Calculated properties

reaction TiCp2(NH)* → TiCp(NH)* + (Cp)* on N/Ti-terminated TiN(100)
functional: harmonic transition-state theory on optB88-vdW//rev-vdW-DF2
remark: the same calculation in rev-vdW-DF2 missed its lab check on barriers
log10(k_f/s⁻¹) at 200 °C: 10.6
log10(k_f/s⁻¹) at 300 °C: 11.1
log10(k_f/s⁻¹) at 400 °C: 11.5
common logarithm of the rate constant of the back reaction in s⁻¹ per site, at 300 °C and unit coverages: 11.3